Simulation summary

ThRu2Ge2 [I4/mmm, No. 139], (100) face, 6.4 Å film / GGA-PBEsol / mean density of states in a window of roughly ±0.2 eV centred on E_F 0.827 states/eV per atom
WN [P6_3mc, No. 186], (10-10) face, 7.6 Å film / GGA-PBE / E_surf 1.29 J m-2
AgCrSe2 [R3m, No. 160] / GGA-PBE / highest spin moment of any atom 2.799 μB [measured: ordered moment 2.7 μB (for Cr, neutron diffraction)]
GdNiSi [P4/nmm, No. 129], (100) face, 4.0 Å film / GGA-PBEsol / E_vac − E_F 3.27 eV
Al2GeSiO7 [Cm, No. 8], (010) face, 11.8 Å film / WC (remark: doubtful: it includes the strain energy of another functional's geometry) / E_surf 1.71 J m-2
Sr2ZrTiO6 [I4/m], Ni substituting for Ti, 1 in 4 / GGA-PBE / a-axis lattice constant 5.661 Å / unit-cell parameter c 8.108 Å / mean distance between the dopant and its 6 nearest neighbours 1.930 Å / volumetric strain based on volume per atom -1.323 %
Cu3TaSe2S2 [Cmm2, No. 35] / PBE0 / computed bandgap 3.43 eV
Nb2AsP [Imm2, No. 44], (100) face, 10.0 Å film / optB88-vdW / computed bandgap 0.00 eV
MgZnF4, (100) film, about 13 Å thick ({110} on the underlying tetragonal axes), with Br for the outermost F / PBE+U / E_vac − E_CBM 5.36 eV
Hf3ZrSe8 [C2/m, No. 12] / r²SCAN+D3(BJ) / average volume per atom 25.2 Å^3/atom
HfZrO4 [Pmmn, No. 59], (010) face, 3.6 Å film / HSE06@PBE / E_vac − E_CBM 1.78 eV
Mg2AgAu [P4/mmm, No. 123] / r²SCAN / mean density of states in a window of roughly ±0.4 eV centred on E_F 0.276 states/eV per atom